La + Re system (two neutral atoms in free space), lowest-energy electronic state found
functional: scalar-relativistic r2SCAN
highest occupied molecular orbital energy at a separation of 0.9 Å: -2.53 eV
highest occupied molecular orbital energy at a separation of 1 Å: -2.70 eV
highest occupied molecular orbital energy at a separation of 1.1 Å: -3.58 eV
highest occupied molecular orbital energy at a separation of 1.2 Å: -5.05 eV
highest occupied molecular orbital energy at a separation of 1.3 Å: -5.03 eV
highest occupied molecular orbital energy at a separation of 1.4 Å: -4.39 eV